First-principles data

bare Rh(111), loss peak (mostly the Si-H stretch of SiH bonded to Cl and two Rh) in the infrared difference spectrum (after less before, reacting groups only, field normal to the surface, 20 cm-1 line width) of the step SiH2Cl* → SiH2* + Cl* (earlier: SiH2Cl2 dissociates at its bond to Cl), 1.0 nm² cell by r2SCAN+rVV10 (remark: not checked against measurements; the product may have lower forms) => loss of infrared intensity per cell, expressed as that of a single line of equal height 23 km/mol